First-principles data

When Zr2SrBaO6 (No. 123) is calculated with rigid-ion Morse (force field), the excess enthalpy over a mechanical mixture of Pm-3m BaZrO3 and Pm-3m SrZrO3 is 0.056 meV/atom.